{"compound": "Au₄In₃Sn₃Sb₂", "space_group": "#8", "system": "neutral Sb-on-Au antisite defect (next to 5 In and 3 Sb), 36-atom supercell", "method": "r²SCAN+SOC", "DOS within ~0.4 eV of E_F [states/eV per atom]": 0.387}
{"compound": "ordered Zr₀.₅Ti₀.₅N", "space_group": "#99", "system": "Sn incorporated on the Ti sublattice (site 2 of 4), 25% Sn-doped", "method": "DFT-LDA", "DOS within ~0.4 eV of E_F [states/eV per atom]": 0.389}
{"compound": "Sr₄PdAu₃", "space_group": "#25", "method": "DFT (PBEsol)", "DOS within ~0.4 eV of E_F [states/eV per atom]": 0.506}
{"compound": "RhCu7", "space_group": "Fm-3m", "system": "neutral Rh-on-Cu antisite (next to 12 Cu), 32-atom cell", "method": "DFT (PBEsol)", "DOS within ~0.4 eV of E_F [states/eV per atom]": 0.633}
{"compound": "Ti₄Ni₄Ge₃Si₅", "space_group": "#6", "method": "r2SCAN meta-GGA", "DOS within ~0.4 eV of E_F [states/eV per atom]": 0.594}
{"compound": "BaMg₄Ge₃", "space_group": "#123", "system": "neutral Mg-on-Ge antisite defect (8-fold site), 32-atom supercell", "method": "optB86b-vdW", "DOS within ~0.4 eV of E_F [states/eV per atom]": 0.244}
{"compound": "CdI2-type hafnium ditelluride", "system": "Mg incorporated on the Hf sublattice, 1 in every 9 substituted", "method": "HSE06 hybrid DFT", "DOS within ~0.4 eV of E_F [states/eV per atom]": 0.249}
{"compound": "Mg3PtAl3Ge2", "space_group": "P-62m", "system": "Sb substituting for Ge, 1 in 6", "method": "HSE06 hybrid DFT", "DOS within ~0.4 eV of E_F [states/eV per atom]": 0.131}
{"compound": "MnFe₆Co", "space_group": "#139", "system": "Zn incorporated on the Fe sublattice (next to 8 Fe), 1 in every 24 substituted", "method": "DFT (PBEsol)", "DOS within ~0.4 eV of E_F [states/eV per atom]": 1.062, "electron spin polarization in an energy window around E_F [%]": 28.77, "total spin magnetic moment of the cell [Bohr magnetons]": 62.83, "largest atomic spin magnetic moment [Bohr magnetons]": 2.279}
{"compound": "Cu3Sn", "space_group": "P63/mmc", "system": "Pt substituting for Cu, 16.7% Pt", "method": "DFT (PBEsol)", "DOS within ~0.4 eV of E_F [states/eV per atom]": 0.347}
{"compound": "AuSn", "space_group": "Pnma", "system": "(001) surface, 11.1 Å film", "method": "TASK", "DOS within ~0.4 eV of E_F [states/eV per atom]": 0.410}
{"compound": "SrPd₂Ga", "space_group": "#166", "method": "r²SCAN+D3(BJ)-ATM", "DOS within ~0.4 eV of E_F [states/eV per atom]": 0.385}